Computed values

Task: estimate the r2SCAN+rVV10 result for the etch step (*GeH)(*Si)2SiF + HF(g) → (*GeH)(*Si)SiF2 + *SiH (HF breaking the Si-Si back bond) on H-terminated Si0.5Ge0.5(100)-(2×1) with one H per dimer atom (at the Si that starts bonded to F at 1.62, Si at 2.35, Si at 2.36 and Ge at 2.46 Å, whose 2.36 Å bond breaks, 1.22 nm² cell) (remark: this method missed its lab check on barriers; one random arrangement of the alloy).
Answer: E(TS) − E(adsorbed reactants) 1.53 eV, relative TS energy (separated reactants = 0) 1.14 eV and E_a (reverse) 2.11 eV

Q: What does HSE06-D3(BJ)//r2SCAN+rVV10 give for the reaction O-H* + Hf(MeCp)2Me(OMe) → O-Hf(MeCp)Me(OMe)* + MeCpH (first ligand exchange) on hydroxylated monoclinic HfO2(-111), with 2.3 terminal OH and 2.3 bridging OH per nm² (1.31 nm² cell) (remark: r2SCAN+rVV10 missed its lab check on barriers; a higher saddle may lie on the way; crowded by its periodic images)?
A: The surface reaction barrier from the adsorbed reactant, E_act is 1.31 eV, the saddle-point energy relative to the separated reactants is -0.55 eV, the activation energy of the reverse reaction starting from the adsorbed products is 1.98 eV and the effective energy barrier including the desorption step (largest climb from any state to any later state) is 1.31 eV.

Task: estimate the HSE06-D3(BJ)//r2SCAN+rVV10 result for the reaction NH3(g) → NH2* + H* (dissociative adsorption) at the two atoms of one dimer (bare Si and bare Si) on otherwise Cl-terminated Si(001)-(2×1) (2.36 nm² cell) (remark: r2SCAN+rVV10 missed its lab check on barriers).
Answer: E(TS) − E(adsorbed reactants) 1.17 eV, relative energy of the TS (separated reactants = 0) -0.83 eV and E_a (reverse) 1.72 eV

Q: What does HSE06-D3(BJ)//r2SCAN+rVV10 with a ωB97M-V cluster correction give for the etch step (*O)3Si(OH) + HF(g) + H2O(g) → (*O)3SiF + H2O(g) + H2O(g) (HF replacing OH, with H2O as the proton's relay) on amorphous SiO2 with 1.4 × 10¹⁴ free OH groups/cm² (at the Si that starts bonded to O at 1.62, O at 1.64, O at 1.64 and O at 1.66 Å, whose 1.62 Å bond breaks, 1.45 nm² cell) (remark: r2SCAN+rVV10 missed its lab check on barriers; a lower adsorbed state, with the proton already passed, may exist; one patch of a glass that a learned potential made; one site of one small amorphous model; other bonds change too; the surface is metastable, as it has a lower form)?
A: The E(TS) − E(adsorbed reactants) is 0.66 eV.

Task: estimate the r2SCAN+rVV10 result for the reaction N-H* + SiH2(NEt2)2 → N-SiH2(NEt2)* + HNEt2 (SiH2(NEt2)2 = bis(diethylamino)silane) on amorphous Si3N4, surface groups: 4.3 NH2/nm² + 4.3 NH/nm² (2.33 nm² cell) (remark: this method missed its lab check on barriers; its edge-sharing tetrahedra may be unusually reactive; one patch of a glass that a learned potential made; the slab has a lower form).
Answer: E_TS − E_IS, with the adsorbed state as initial state (IS) 1.36 eV and E_TS − E(separated reactants) 0.45 eV

Q: What does rev-vdW-DF2//r2SCAN+rVV10 give for the reaction Ge-H* + WF6 → Ge-WF5* + HF (ligand exchange on a hydrogen-ended surface) on Ge(100)-(2×1)-H with singly H-terminated dimer atoms (1.28 nm² cell) (remark: not checked against measurements)?
A: The surface reaction barrier from the adsorbed reactant, E_act is 1.58 eV, the saddle-point energy relative to the separated reactants is 1.28 eV, the activation energy of the reverse reaction starting from the adsorbed products is 0.60 eV and the effective energy barrier including the desorption step (largest climb from any state to any later state) is 1.58 eV.

Task: estimate the r2SCAN+rVV10 result for the reaction MoOF4 → MoF4* + O* at a full inhibitor layer of acetylacetone (enol) (bound by Hacac → C5H7O2* + ½ H2; 3.3 per nm²) on bare Mo(110) (1.54 nm² cell) (remark: not checked against measurements; from a constrained structure, not a true saddle; the adsorbed precursor is ionized, so this holds only at about one per cell).
Answer: E_TS − E_IS, with the adsorbed state as initial state (IS) 1.06 eV

Q: What does r2SCAN+rVV10 give for the reaction C4H12NOSi* + H* → C4H13NOSi at a full inhibitor layer of bis(dimethylamino)dimethylsilane (bound by SiMe2(NMe2)2 + H* → SiC4H12N* + C2H7N; 3.1 per nm²) on a-Ta2O5 with a surface OH coverage of 4.7 per nm² (1.27 nm² cell) (remark: this method missed its lab check on layers' densities and losses; one patch of a glass that a learned potential made; the slab has a lower form)?
A: The activation energy E_a is 0.53 eV, the energy of reaction to the adsorbed products is 0.52 eV, the ΔE_r (gaseous product desorbed) is 2.19 eV and the product desorption energy is 1.67 eV.

Q: What does r2SCAN+rVV10 give for the reaction BH3(g) → BH2* + H* (dissociative adsorption) at the two atoms of one dimer (bare Si and bare Si) on clean Si(001)-(2×1) with one P atom in the nearest equivalent top-layer site not bonded to the reaction site (2.36 nm² cell) (remark: this method missed its lab check on barriers)?
A: The surface reaction barrier from the adsorbed reactant, E_act is 0.07 eV, the saddle-point energy relative to the separated reactants is -2.16 eV and the energy barrier of the reverse step is 0.04 eV.